Computed values

With HSE06, we obtain for WRu$_3$Si$_2$ (tungsten ruthenium silicide) (space group P4/mmm) a theoretical band-gap energy of 0.0 eV.
Calculations on intermetallic CaPd$_2$InGa (space group P4/nmm) with WC yield an average DOS within approximately ±0.2 eV of the Fermi level of 0.493 states/eV per atom.
Calculations on intermetallic Sc$_6$Ru$_5$Fe (space group C2/m) with BEEF-vdW yield an average DOS within approximately ±0.4 eV of the Fermi level of 0.895 states/eV per atom, a degree of spin polarisation around E$_F$ of -33.55 % and a highest spin moment of any atom of 2.272 μ_B.
Calculations on K$_2$PtIBr$_3$ (space group Amm2) with TPSS (remark: doubtful) yield a directionally averaged hole effective mass (harmonic mean) of 2.325 m_0.
With rSCAN, we obtain for Ta$_3$C$_2$N (space group Ama2) an average DOS within approximately ±0.4 eV of the Fermi level of 0.405 states/eV per atom.
With HSE06, we obtain for a neutral missing Te atom in Y$_8$CTe$_3$S$_3$ (space group R$\bar{3}$m) (30-atom simulation cell) an average DOS within approximately ±0.4 eV of the Fermi level of 0.399 states/eV per atom.
Calculations on Mn substituting for Si in Y$_5$Si$_3$ (yttrium silicide) (space group P6$_3$/mcm) (substitution level 1/12) with PBEsol yield an average DOS within approximately ±0.4 eV of the Fermi level of 0.781 states/eV per atom, a degree of spin polarisation around E$_F$ of -8.06 %, a net μ$_{spin}$ per cell of 1.169 μ_B and a highest spin moment of any atom of 2.769 μ_B.
With MACE-MPA-0 (machine-learned potential), we obtain for a neutral Ge vacancy (site 2 of 4) in Sn7Ge4Si (space group P3m1) (36-atom cell, from the pure elements) a formation energy of 1.1 eV.